Simulation summary

Hg2MgSeTe2 (space group Cm) / r²SCAN / lowest q = 0 optical phonon frequency ν_opt (minus sign if imaginary) 20.31 cm^-1 / isotropic average of the lattice thermal conductivity tensor at 300 K 0.724 W/mK / mean κ_lat of the monoisotopic crystal at T = 300 K 0.725 W/mK